## ruthenium metal [P63/mmc], Ti substituting for Ru at the I2 intrinsic stacking fault on (0001)
r2SCAN meta-GGA results
remark: this method missed its lab check
change in fault energy per 1% of sites, estimated for a dilute random solid solution: -14.2 mJ/m²